Formula	Symmetry	Method	Remark	Result
Y2SiS	R-3m	PET-OMAD-S (machine-learned potential)	-	G_VRH 45.13 GPa; E_Hill 112.3 GPa; C11 123.8 GPa; C12 40.83 GPa; C13 52.31 GPa; C33 120.2 GPa
silver silicide (Ag6Si)	C2/m	MACE-MPA-0 (machine-learned potential)	-	G_VRH 18.32 GPa; E_Hill 51.33 GPa; Poisson's ratio (Hill) 0.401; polycrystalline longitudinal elastic wave velocity vl 3.471 km s⁻¹; vt (polycrystal) 1.411 km s⁻¹; θD from the mean sound velocity 183.5 K
intermetallic TaRh2Al3	P4mm	MACE-MPA-0 (machine-learned potential)	-	G_VRH 59.72 GPa; E_Hill 161.1 GPa; C11 209.6 GPa; C12 176.4 GPa; C13 148.1 GPa; C33 239.1 GPa
lithium thallium carbide (LiTlC)	F-43m	PBEsol	-	G_VRH 56.94 GPa; E_Hill 138.8 GPa; C11 187.5 GPa; C12 29.54 GPa; C44 45.63 GPa; Poisson's ratio (Hill) 0.219
cesium potassium indium bromide (Cs2KInBr4)	P2/m	PET-OMAD-S (machine-learned potential)	-	G_VRH 6.48 GPa; E_Hill 17.15 GPa; Poisson's ratio (Hill) 0.322; polycrystalline longitudinal elastic wave velocity vl 2.543 km s⁻¹; vt (polycrystal) 1.302 km s⁻¹; θD from the mean sound velocity 126.8 K
lithium cadmium aluminum sulfide (LiCdAlS3)	Cm	SevenNet-0 (machine-learned potential)	-	G_VRH 19.32 GPa; E_Hill 49.95 GPa; Poisson's ratio (Hill) 0.293; polycrystalline longitudinal elastic wave velocity vl 4.631 km s⁻¹; vt (polycrystal) 2.508 km s⁻¹; θD from the mean sound velocity 298.0 K
lanthanum orthoantimonate (LaSbO4)	C2/c	PET-OMat-S+D3(BJ) (machine-learned potential)	doubtful	G_VRH 35.15 GPa; E_Hill 95.72 GPa; Poisson's ratio (Hill) 0.362; polycrystalline longitudinal elastic wave velocity vl 5.089 km s⁻¹; vt (polycrystal) 2.369 km s⁻¹; θD from the mean sound velocity 326.9 K
ordered KCaI0.5Br2.5	P1	PET-OMat-S (machine-learned potential)	-	G_VRH 4.71 GPa; E_Hill 12.76 GPa; highest Γ-point phonon frequency of the simulation cell 201.9 1/cm; mixing energy relative to KCaBr3 and KCaI3 in the R-3 structure 3.074 meV/atom; Poisson's ratio (Hill) 0.354; polycrystalline longitudinal elastic wave velocity vl 2.677 km s⁻¹